Calculations on Cu2ZrGeO6 (space group Ibca, No. 73) with r²SCAN yield a net magnetic moment of 0.00 μB/atom.

With r²SCAN, we obtain for ZrCo2 (space group P6_3/mmc, No. 194) a net magnetic moment of 0.77 μB/atom.

With r²SCAN, we obtain for KZn2Po2 (space group P2/c, No. 13) a net magnetic moment of 0.00 μB/atom.

With r²SCAN, we obtain for Sr4S3 (space group P-3m1) a net magnetic moment of 0.00 μB/atom.